Simulation summary

SrPtSn in P2<sub>1</sub>3 by WC -> density of states N(E) averaged over approximately E<sub>F</sub> ± 0.4 eV 0.406 states/eV per atom
tetragonal Nb<sub>5</sub>Ge<sub>3</sub>, external pressure of 10 GPa by HSE06 -> density of states N(E) averaged over approximately E<sub>F</sub> ± 0.4 eV 0.330 states/eV per atom
BaY<sub>2</sub>Se<sub>3</sub> in P-3m1, 17% unlike-species pairs, P3m1 ordering by r2SCAN -> density of states N(E) averaged over approximately E<sub>F</sub> ± 0.4 eV 0.392 states/eV per atom
La<sub>3</sub>Cu<sub>4</sub>Ge<sub>4</sub> in I-43m by HSE06 -> density of states N(E) averaged over approximately E<sub>F</sub> ± 0.4 eV 0.396 states/eV per atom
GeSi<sub>12</sub>C in R3m by WC -> density of states N(E) averaged over approximately E<sub>F</sub> ± 0.4 eV 0.062 states/eV per atom
La<sub>2</sub>MnIr<sub>2</sub> in C2/m by PBEsol -> density of states N(E) averaged over approximately E<sub>F</sub> ± 0.4 eV 0.779 states/eV per atom, highest spin moment of any atom 3.075 μB
TaWO<sub>5</sub> in C2/c by MS2 -> density of states N(E) averaged over approximately E<sub>F</sub> ± 0.4 eV 0.321 states/eV per atom
Co2Si3 in P-4c2 by r2SCAN -> density of states N(E) averaged over approximately E<sub>F</sub> ± 0.4 eV 0.595 states/eV per atom